Simulation summary

Task: estimate the rev-vdW-DF2 result for Ru(C2H5)(CO)* → Ru(CO)* + C2H5* on Ru(10-15).
Answer: d_TS(Ru-C), breaking bond 2.91 Å, imaginary frequency of the transition state (magnitude, rigid slab) 84 cm-1, net charge on the adsorbate at the saddle point (Bader partitioning) -0.43 e and ZPE correction to the forward barrier 0.01 eV